MN15-L gives Mo3 Ta3 W2 (space group Pmmm) ((001) biaxial strain, ε = +2%) an electronic density of states near the Fermi level (within about 0.2 eV) of 0.512 states/eV per atom.